Computed values

Task: estimate the r2SCAN shifted to the HSE06 gap with spin–orbit coupling result for MgZnPo2 (space group I-42d).
Answer: refractive index at long wavelengths 3.15, electronic permittivity 9.90, refractive index at 589 nm 3.44, birefringence at long wavelengths 0.032, birefringence at 589 nm 0.018 and onset of direct absorption at 1 per μm 0.46 eV

Task: estimate the r2SCAN+U+rVV10 shifted to the HSE06 gap result for RbMnICl2 (space group P21/m).
Answer: refractive index at long wavelengths 1.74, electronic permittivity 3.02, refractive index at 589 nm 1.77, birefringence at long wavelengths 0.055, birefringence at 589 nm 0.063 and Abbe number 31

Q: What does r2SCAN+rVV10 shifted to the HSE06 gap give for C4H12CuN8 (space group P-1)?
A: The refractive index at long wavelengths is 1.78, the electronic permittivity is 3.15, the refractive index at 589 nm is 1.83, the birefringence at long wavelengths is 0.311, the birefringence at 589 nm is 0.344 and the Abbe number is 18.

Q: What does r2SCAN+rVV10 shifted to the HSE06 gap give for CdZn4Te4Se (space group Imm2)?
A: The refractive index at long wavelengths is 2.68, the electronic permittivity is 7.21, the refractive index at 589 nm is 3.03, the birefringence at long wavelengths is 0.012, the birefringence at 589 nm is 0.031 and the onset of direct absorption at 1 per μm is 2.11 eV.

Q: What does r2SCAN+rVV10 shifted to the HSE06 gap give for C19H16O (space group Cc)?
A: The refractive index at long wavelengths is 1.86, the electronic permittivity is 3.47, the refractive index at 589 nm is 1.97, the birefringence at long wavelengths is 0.369, the birefringence at 589 nm is 0.487 and the Abbe number is 8.2.

Task: estimate the r2SCAN shifted to the HSE06 gap result for La2AgBiS5 (space group Pnma).
Answer: refractive index at long wavelengths 2.90, electronic permittivity 8.38, refractive index at 589 nm 3.26, birefringence at long wavelengths 0.079, birefringence at 589 nm 0.163 and onset of direct absorption at 1 per μm 2.26 eV

Q: What does r2SCAN+U shifted to the HSE06 gap give for Tl2Mn(H2P2O7)2·2H2O (space group P-1)?
A: The refractive index at long wavelengths is 1.63, the electronic permittivity is 2.65, the refractive index at 589 nm is 1.64, the birefringence at long wavelengths is 0.034, the birefringence at 589 nm is 0.035 and the Abbe number is 52.

Task: estimate the r2SCAN+rVV10 shifted to the HSE06 gap result for Rb2PdS2 (space group Immm).
Answer: refractive index at long wavelengths 2.25, electronic permittivity 5.08, refractive index at 589 nm 2.42, birefringence at long wavelengths 0.597, birefringence at 589 nm 0.806 and onset of direct absorption at 1 per μm 2.92 eV

Q: What does r2SCAN+rVV10 shifted to the HSE06 gap give for BaCuAsSe3 (space group P2_1/m)?
A: The refractive index at long wavelengths is 3.27, the electronic permittivity is 10.7, the refractive index at 589 nm is 3.94, the birefringence at long wavelengths is 0.319, the birefringence at 589 nm is 0.575 and the onset of direct absorption at 1 per μm is 1.73 eV.

Q: What does r2SCAN+U+rVV10 shifted to the HSE06 gap give for CaFe2Cl8 (space group C2/c)?
A: The refractive index at long wavelengths is 1.80, the electronic permittivity is 3.22, the refractive index at 589 nm is 1.86, the birefringence at long wavelengths is 0.058, the birefringence at 589 nm is 0.077 and the Abbe number is 15.

Task: estimate the r2SCAN+rVV10 shifted to the HSE06 gap result for CsHTe (space group Amm2).
Answer: refractive index at long wavelengths 2.15, electronic permittivity 4.60, refractive index at 589 nm 2.37, birefringence at long wavelengths 0.628, birefringence at 589 nm 1.001 and onset of direct absorption at 1 per μm 2.96 eV

Task: estimate the r2SCAN+U shifted to the HSE06 gap result for YNiNpO6 (space group P-31c).
Answer: refractive index at long wavelengths 2.20, electronic permittivity 4.86, refractive index at 589 nm 2.32, birefringence at long wavelengths 0.123, birefringence at 589 nm 0.152 and onset of direct absorption at 1 per μm 2.56 eV

Task: estimate the r2SCAN+rVV10 shifted to the HSE06 gap result for InP5 (space group Pmc21).
Answer: refractive index at long wavelengths 4.06, electronic permittivity 16.5, refractive index at 589 nm 4.66, birefringence at long wavelengths 0.414, birefringence at 589 nm 0.530 and onset of direct absorption at 1 per μm 1.20 eV

Task: estimate the r2SCAN+rVV10 shifted to the HSE06 gap result for C2H4N8O2Rb2 (space group P2_1/c).
Answer: refractive index at long wavelengths 1.66, electronic permittivity 2.77, refractive index at 589 nm 1.69, birefringence at long wavelengths 0.170, birefringence at 589 nm 0.178 and Abbe number 37

Task: estimate the r2SCAN+U shifted to the HSE06 gap result for PbCrVO5 (space group C2/c).
Answer: refractive index at long wavelengths 2.25, electronic permittivity 5.06, refractive index at 589 nm 2.35, birefringence at long wavelengths 0.078, birefringence at 589 nm 0.092 and Abbe number 16

Task: estimate the r2SCAN+rVV10 shifted to the HSE06 gap result for MgMnTe2 (space group R3m).
Answer: refractive index at long wavelengths 2.33, electronic permittivity 5.43, refractive index at 589 nm 2.48, birefringence at long wavelengths 0.028, birefringence at 589 nm 0.045 and Abbe number 12

Task: estimate the r2SCAN+rVV10 shifted to the HSE06 gap result for Bi4Se3S3 (space group Pmc2_1).
Answer: refractive index at long wavelengths 3.68, electronic permittivity 13.5, refractive index at 589 nm 4.88, birefringence at long wavelengths 0.346, birefringence at 589 nm 0.587 and onset of direct absorption at 1 per μm 1.91 eV

Task: estimate the r2SCAN+rVV10 shifted to the HSE06 gap result for LiAgBr4 (space group C2/c).
Answer: refractive index at long wavelengths 2.83, electronic permittivity 8.01, refractive index at 589 nm 2.16, birefringence at long wavelengths 1.436, birefringence at 589 nm 1.406 and onset of direct absorption at 1 per μm 1.37 eV

Q: What does r2SCAN+rVV10 shifted to the HSE06 gap give for Sn4SeS3 (space group Pm)?
A: The refractive index at long wavelengths is 3.59, the electronic permittivity is 12.9, the refractive index at 589 nm is 4.79, the birefringence at long wavelengths is 0.190, the birefringence at 589 nm is 1.021 and the onset of direct absorption at 1 per μm is 1.52 eV.

Q: What does r2SCAN+U shifted to the HSE06 gap give for Li2NiMn2O6 (space group Cmce)?
A: The refractive index at long wavelengths is 2.21, the electronic permittivity is 4.89, the refractive index at 589 nm is 2.32, the birefringence at long wavelengths is 0.266, the birefringence at 589 nm is 0.314 and the Abbe number is 14.

Task: estimate the r2SCAN shifted to the HSE06 gap result for Ho2Ge2O7 (space group P41212).
Answer: refractive index at long wavelengths 1.82, electronic permittivity 3.30, refractive index at 589 nm 1.84, birefringence at long wavelengths 0.019, birefringence at 589 nm 0.020 and Abbe number 53

Task: estimate the r2SCAN shifted to the HSE06 gap result for Ba2ErPuO6 (space group C2/m).
Answer: refractive index at long wavelengths 2.01, electronic permittivity 4.04, refractive index at 589 nm 2.05, birefringence at long wavelengths 0.016, birefringence at 589 nm 0.017 and Abbe number 33

Q: What does r2SCAN shifted to the HSE06 gap give for CF-type CaAl2O4?
A: The refractive index at long wavelengths is 1.77, the electronic permittivity is 3.13, the refractive index at 589 nm is 1.78, the birefringence at long wavelengths is 0.009, the birefringence at 589 nm is 0.009 and the Abbe number is 77.
As measured, CaAl2O4 (P21/c) has a refractive index of 1.643 (at 589 nm) and a size of the birefringence of 0.02 (single crystal, at 589 nm).

Q: What does r2SCAN+U shifted to the HSE06 gap give for MgMn4O8 (space group Imm2)?
A: The refractive index at long wavelengths is 2.23, the electronic permittivity is 4.99, the refractive index at 589 nm is 2.38, the birefringence at long wavelengths is 0.183, the birefringence at 589 nm is 0.190 and the onset of direct absorption at 1 per μm is 2.51 eV.

Task: estimate the r2SCAN shifted to the HSE06 gap result for LiSbS2 (space group C2/c).
Answer: refractive index at long wavelengths 3.09, electronic permittivity 9.57, refractive index at 589 nm 3.60, birefringence at long wavelengths 0.359, birefringence at 589 nm 0.206 and onset of direct absorption at 1 per μm 1.28 eV

Task: estimate the r2SCAN+rVV10 shifted to the HSE06 gap result for PaBrCl3 (space group C2/m).
Answer: refractive index at long wavelengths 1.93, electronic permittivity 3.71, refractive index at 589 nm 1.97, birefringence at long wavelengths 0.077, birefringence at 589 nm 0.087 and Abbe number 31

Task: estimate the r2SCAN+rVV10 shifted to the HSE06 gap result for CsAtCl2 (space group R-3m).
Answer: refractive index at long wavelengths 1.93, electronic permittivity 3.74, refractive index at 589 nm 2.00, birefringence at long wavelengths 0.534, birefringence at 589 nm 0.625 and Abbe number 18

Task: estimate the r2SCAN shifted to the HSE06 gap result for BaSb2O6 (space group Fddd).
Answer: refractive index at long wavelengths 1.82, electronic permittivity 3.31, refractive index at 589 nm 1.85, birefringence at long wavelengths 0.026, birefringence at 589 nm 0.027 and Abbe number 40

Q: What does r2SCAN+rVV10 shifted to the HSE06 gap give for Cs5AuBr4 (space group I4/mmm)?
A: The refractive index at long wavelengths is 1.74, the electronic permittivity is 3.03, the refractive index at 589 nm is 1.80, the birefringence at long wavelengths is 0.012, the birefringence at 589 nm is 0.025 and the Abbe number is 15.

Q: What does r2SCAN+rVV10 shifted to the HSE06 gap give for RbK2NpS4 (space group P2/m)?
A: The refractive index at long wavelengths is 2.23, the electronic permittivity is 4.98, the refractive index at 589 nm is 3.44, the birefringence at long wavelengths is 0.325, the birefringence at 589 nm is 2.429 and the onset of direct absorption at 1 per μm is 2.01 eV.

Q: What does r2SCAN shifted to the HSE06 gap give for TeO3 (space group R-3c)?
A: The refractive index at long wavelengths is 2.07, the electronic permittivity is 4.28, the refractive index at 589 nm is 2.14, the birefringence at long wavelengths is 0.023, the birefringence at 589 nm is 0.039 and the Abbe number is 19.

Q: What does r2SCAN+U shifted to the HSE06 gap give for Zr15VO32 (space group P1)?
A: The refractive index at long wavelengths is 2.09, the electronic permittivity is 4.37, the refractive index at 589 nm is 2.13, the birefringence at long wavelengths is 0.066, the birefringence at 589 nm is 0.072 and the Abbe number is 40.